First-principles data

- Cr3Ru3P2 in Pm, monoclinic: PBEsol energy of formation -0.11 eV per atom
- hexagonal tripotassium bismuthide in P6_3/mmc, hexagonal: PBE energy of formation -0.36 eV per atom [measured: formation enthalpy -226.5 kJ/mol]